With r2SCAN + one-dimensional multiphonon theory with HSE06 coupling, we obtain for interstitial Si in c-silicon (spin magnetic moments of 1 and 0 μB in charge states +1 and 0, respectively, metastable in charge state 0) (remark: one charge is never the lowest (negative U); one vibration describes it poorly; from an extrapolated curve; such values missed their lab check badly, and real capture can be far faster) a direct NMP hole capture cross section, 300 K, charge state 0 of 6e-15 cm².

With r2SCAN + one-dimensional multiphonon theory with HSE06 coupling, we obtain for an Os dopant on a Ti site in tetragonal strontium titanate (μ_tot(q = 0) = 2 μB, μ_tot(q = -1) = 1 μB) (remark: the carrier changes its orbital on the way; depends on the cell's size; may include a distortion of the host itself; from an extrapolated curve; other routes probably dominate; such values missed their lab check badly, and real capture can be far faster) a direct NMP hole capture cross section, 300 K, charge state -1 of 4e-22 cm².

With HSE06 + one-dimensional multiphonon theory, we obtain for a Fe dopant on a Hf site in HZO [Pc] (μ_tot(q = +1) = 5 μB, μ_tot(q = 0) = 6 μB) (remark: the same atoms are lower as another defect; the spin is unsure; the host also self-traps holes; such values missed their lab check badly, and real capture can be far faster) a direct NMP hole capture cross section, 300 K, charge state 0 of 8.3e-16 cm², a direct NMP hole capture cross section, 150 K, charge state 0 of 1.2e-15 cm², a direct NMP hole capture cross section, 450 K, charge state 0 of 6.9e-16 cm², a direct multiphonon hole capture coefficient at room temperature for the defect in charge state 0 of 6.2e-09 cm³/s and an activation energy of the hole capture cross section near 300 K for charge state 0 of -0.01 eV.

Calculations on interstitial Al in wurtzite AlN [P63mc] (net spin 1 μB at charge 0 and 0 μB at charge -1, in a metastable form at charge -1) with HISS + one-dimensional multiphonon theory with HSE06 coupling (remark: depends on where the coupling is taken; such values missed their lab check badly, and real capture can be far faster) yield a direct multiphonon electron capture cross-section at room temperature, charge state 0 of 7.1e-18 cm².

With DD-r2SCAN + one-dimensional multiphonon theory with HSE06 coupling, we obtain for a Re dopant on a Ga site in β-gallium oxide (on Ga bonded to 6 O at 2.00 Å on average, magnetization 2 μB per cell at charge +2 and 3 μB per cell at charge +1) (remark: the carrier changes its orbital on the way; other routes probably dominate; such values missed their lab check badly, and real capture can be far faster) a direct multiphonon electron capture cross-section at room temperature, charge state +2 of 1.8e-24 cm².

With HISS + one-dimensional multiphonon theory with HSE06 coupling, we obtain for a defect pair of an O vacancy and an O vacancy in alpha-alumina [R-3c] (μ_tot(q = -1) = 1 μB, μ_tot(q = -2) = 0 μB) (remark: such values missed their lab check badly, and real capture can be far faster) a direct multiphonon electron capture cross-section at room temperature, charge state -1 of 4.6e-16 cm².

Calculations on a defect pair of a Mg dopant on a Si site and a B dopant on a Si site in 4H-silicon carbide (kk configuration on Si sites, total magnetic moment 1 μ_B for q = -2 and 0 μ_B for q = -3, metastable configuration for q = -3) with DD-r2SCAN + one-dimensional multiphonon theory with HSE06 coupling (remark: the pair isn't bound at some charges; such values missed their lab check badly, and real capture can be far faster) yield a direct multiphonon electron capture cross-section at room temperature, charge state -2 of 2.7e-21 cm².

With HISS + one-dimensional multiphonon theory with HSE06 coupling, we obtain for a defect pair of a Ge vacancy and P at a substitutional site in alpha-germanium (μ_tot(q = 0) = 1 μB, μ_tot(q = -1) = 0 μB) (remark: the spin is unsure; a lower electronic state was found; from an extrapolated curve; near or past the s-wave limit, so it only shows fast capture; such values missed their lab check badly, and real capture can be far faster) a direct NMP hole capture cross section, 300 K, charge state -1 of 5.6e-14 cm².

Calculations on Be on Ga's site next to Ca on Ga's site in wurtzite GaN [P63mc] (net spin 1 μB at charge +1 and 0 μB at charge 0) with DD-r2SCAN + one-dimensional multiphonon theory with HSE06 coupling (remark: other routes probably dominate; such values missed their lab check badly, and real capture can be far faster) yield a direct multiphonon electron capture cross-section at room temperature, charge state +1 of 2.8e-22 cm².

Calculations on a Ni dopant on a B site in c-boron nitride (μ_tot(q = -1) = 2 μB, μ_tot(q = -2) = 1 μB) with HISS + one-dimensional multiphonon theory with HSE06 coupling (remark: such values missed their lab check badly, and real capture can be far faster) yield a direct multiphonon electron capture cross-section at room temperature, charge state -1 of 1.6e-18 cm².

Calculations on a defect pair of an In vacancy and a N dopant on an O site in c-indium oxide (on In bonded to 6 O at 2.19 Å on average, magnetization 0 μB per cell at charge +2 and 1 μB per cell at charge +1) with HISS + one-dimensional multiphonon theory with HSE06 coupling (remark: it has rearranged away from the named sites; one charge is never the lowest (negative U); other routes probably dominate; such values missed their lab check badly, and real capture can be far faster) yield a direct multiphonon electron capture cross-section at room temperature, charge state +2 of 2.8e-16 cm².

Calculations on a Fe dopant on an Al site in rhombohedral lanthanum aluminate [R-3c] (μ_tot(q = +1) = 4 μB, μ_tot(q = 0) = 5 μB) with HISS + one-dimensional multiphonon theory with HSE06 coupling (remark: the carrier changes its orbital on the way; from an extrapolated curve; such values missed their lab check badly, and real capture can be far faster) yield a direct NMP hole capture cross section, 300 K, charge state 0 of 1.6e-15 cm².

With r2SCAN + one-dimensional multiphonon theory with HSE06 coupling, we obtain for a defect pair of a Ga vacancy and a Zn dopant on a Ga site in cubic gallium arsenide (μ_tot(q = 0) = 2 μB, μ_tot(q = -1) = 1 μB) (remark: the same atoms are lower as another defect; it has rearranged away from the named sites; the spin is unsure; one vibration describes it poorly; from an extrapolated curve; near or past the s-wave limit, so it only shows fast capture; such values missed their lab check badly, and real capture can be far faster) a direct NMP hole capture cross section, 300 K, charge state -1 of 3.8e-14 cm².

With DD-r2SCAN + one-dimensional multiphonon theory with HSE06 coupling, we obtain for a vanadium dopant on an Al site in zinc-blende aluminum arsenide (μ_tot(q = 0) = 2 μB, μ_tot(q = -1) = 3 μB) (remark: from an extrapolated curve; such values missed their lab check badly, and real capture can be far faster) a direct multiphonon electron capture cross-section at room temperature, charge state 0 of 4e-17 cm².

Calculations on a defect pair of a C dopant on a Si site and a C dopant on a Si site in β-silicon nitride (spin magnetic moments of 0 and 1 μB in charge states 0 and -1, respectively, metastable in charge state -1) with HSE06 + one-dimensional multiphonon theory (remark: one charge is never the lowest (negative U); the pair isn't bound at some charges; such values missed their lab check badly, and real capture can be far faster) yield a direct multiphonon electron capture cross-section at room temperature, charge state 0 of 1.4e-19 cm², a direct multiphonon electron capture cross-section at 150 K, charge state 0 of 1.8e-19 cm², a direct multiphonon electron capture cross-section at 450 K, charge state 0 of 1.6e-19 cm², a direct multiphonon electron capture coefficient at room temperature for the defect in charge state 0 of 1.9e-12 cm³/s and a thermal activation energy of σ_n near 300 K, electron capture at q = 0 of 0.00 eV.

With HISS + one-dimensional multiphonon theory with HSE06 coupling, we obtain for a C dopant on an O site in hafnium oxide [Pca2_1] (O site with 4 Hf ligands, mean bond length 2.18 Å, net spin moment 0 μB when the charge is +6 and 1 μB when it is +5, metastable geometry at charge +6) (remark: it has rearranged away from the named sites; one charge is never the lowest (negative U); an unsure charge correction; a lower structure may be missing; the repulsion is overstated; such values missed their lab check badly, and real capture can be far faster) a direct NMP hole capture cross section, 300 K, charge state +5 of 2.2e-22 cm².

With HSE06 + one-dimensional multiphonon theory, we obtain for Cr on Ti's site in anatase TiO2 [I41/amd] (net spin 1 μB at charge +1 and 2 μB at charge 0) (remark: other routes probably dominate; such values missed their lab check badly, and real capture can be far faster) a direct multiphonon electron capture cross-section at room temperature, charge state +1 of 1.8e-18 cm², a direct multiphonon electron capture cross-section at 150 K, charge state +1 of 1.3e-18 cm², a direct multiphonon electron capture cross-section at 450 K, charge state +1 of 3.6e-18 cm², a direct multiphonon electron capture coefficient at room temperature for the defect in charge state +1 of 2.3e-11 cm³/s and a thermal activation energy of σ_n near 300 K, electron capture at q = +1 of 0.03 eV.

Calculations on a Ta dopant on an In site in zinc-blende indium phosphide (μ_tot(q = +2) = 0 μB, μ_tot(q = +1) = 1 μB) with HISS + one-dimensional multiphonon theory with HSE06 coupling (remark: other routes probably dominate; such values missed their lab check badly, and real capture can be far faster) yield a direct NMP hole capture cross section, 300 K, charge state +1 of 6.9e-22 cm².

With r2SCAN + one-dimensional multiphonon theory with HSE06 coupling, we obtain for interstitial O in monoclinic zirconia [P2_1/c] (μ_tot(q = -1) = 1 μB, μ_tot(q = -2) = 0 μB) (remark: one charge is never the lowest (negative U); the host also self-traps holes; from an extrapolated curve; near or past the s-wave limit, so it only shows fast capture; such values missed their lab check badly, and real capture can be far faster) a direct NMP hole capture cross section, 300 K, charge state -2 of 5.9e-14 cm².

With DD-r2SCAN + one-dimensional multiphonon theory with HSE06 coupling, we obtain for a Mo dopant on a Sn site in rutile tin dioxide [P4_2/mnm] (μ_tot(q = +1) = 1 μB, μ_tot(q = 0) = 2 μB) (remark: other routes probably dominate; depends on where the coupling is taken; such values missed their lab check badly, and real capture can be far faster) a direct NMP hole capture cross section, 300 K, charge state 0 of 1.6e-24 cm².

Calculations on Cl on C's site in C [Fd-3m] (net spin 2 μB at charge -1 and 1 μB at charge -2) with HSE06 + one-dimensional multiphonon theory (remark: the carrier changes its orbital on the way; such values missed their lab check badly, and real capture can be far faster) yield a direct multiphonon electron capture cross-section at room temperature, charge state -1 of 3.9e-19 cm², a direct multiphonon electron capture cross-section at 150 K, charge state -1 of 4.5e-20 cm², a direct multiphonon electron capture cross-section at 450 K, charge state -1 of 9.9e-19 cm², a direct multiphonon electron capture coefficient at room temperature for the defect in charge state -1 of 6.6e-12 cm³/s and a thermal activation energy of σ_n near 300 K, electron capture at q = -1 of 0.07 eV.

Calculations on a defect pair of a Ga vacancy and a Si dopant on a Ga site in IGZO [P2/m] (cation-ordered structure, total magnetic moment 1 μB for q = +1 and 0 μB for q = 0) with HSE06 + one-dimensional multiphonon theory (remark: one charge is never the lowest (negative U); the carrier changes its orbital on the way; from an extrapolated curve; such values missed their lab check badly, and real capture can be far faster) yield a direct NMP hole capture cross section, 300 K, charge state 0 of 3.6e-15 cm², a direct NMP hole capture cross section, 150 K, charge state 0 of 5.5e-15 cm², a direct NMP hole capture cross section, 450 K, charge state 0 of 2.7e-15 cm², a direct multiphonon hole capture coefficient at room temperature for the defect in charge state 0 of 2.9e-08 cm³/s and an activation energy of the hole capture cross section near 300 K for charge state 0 of -0.02 eV.

Calculations on a Re dopant on a Cd site in zinc-blende cadmium telluride [F-43m] (spin magnetic moments of 4 and 5 μB in charge states +1 and 0, respectively, metastable in charge state +1) with HSE06 + one-dimensional multiphonon theory (remark: from an extrapolated curve; other routes probably dominate; such values missed their lab check badly, and real capture can be far faster) yield a direct multiphonon electron capture cross-section at room temperature, charge state +1 of 8.6e-22 cm², a direct multiphonon electron capture cross-section at 150 K, charge state +1 of 1.7e-24 cm², a direct multiphonon electron capture cross-section at 450 K, charge state +1 of 7.9e-21 cm², a direct multiphonon electron capture coefficient at room temperature for the defect in charge state +1 of 3.2e-14 cm³/s and a thermal activation energy of σ_n near 300 K, electron capture at q = +1 of 0.17 eV.

Calculations on a defect pair of a P dopant on a Si site and a B dopant on a Si site in α-quartz silica [P3_221] (spin magnetic moments of 1 and 0 μB in charge states +1 and 0, respectively, metastable in charge state 0) with HISS + one-dimensional multiphonon theory with HSE06 coupling (remark: near or past the s-wave limit, so it only shows fast capture; such values missed their lab check badly, and real capture can be far faster) yield a direct NMP hole capture cross section, 300 K, charge state 0 of 4.6e-14 cm².